Calculated properties

## tetragonal Mo2WB2 in #127
revTPSS results
volume: 11.4 Å³ per atom

## zinc blende cobalt mononitride
PBEsol results
volume: 9.2 Å³ per atom

## cubic Sn2C in #225
PET-OMat-S (machine-learned potential) results
volume: 21.3 Å³ per atom

## monoclinic InMoO4F in #12, uniaxially strained by -1.5% along [001]
PET-OMat-S (machine-learned potential) results
volume: 17.9 Å³ per atom